Simulation summary

Formula  Symmetry  Method  Result
MgAl4S7  Pmn21  DFT (r2SCAN)  ratio of bulk modulus to shear modulus 1.37; longitudinal wave velocity 5.08 km/s; shear sound velocity 3.09 km/s; Debye velocity 3.41 km/s; characteristic Debye temperature Θ 353 K; minimum lattice thermal conductivity κ_min 0.76 W/m-K
BCa2Pd6Zn  R-3m, No. 166  DFT (r2SCAN)  reflectivity at 450 nm 54 %; reflectivity at 550 nm 57 %; reflectivity at 633 nm 60 %; reflectivity at 650 nm 59 %
SrRh2Ga9  P6/mmm  DFT (r2SCAN)  bulk resistivity times mean free path along the axis where the product is largest 38.8 ×10⁻¹⁶ Ω m²
CoCr4CuS8  F-43m, No. 216  DFT (r2SCAN)  imaginary part of the dielectric constant due to interband transitions at 3 eV 8.1; imaginary part of the dielectric constant due to interband transitions at 5 eV 6.3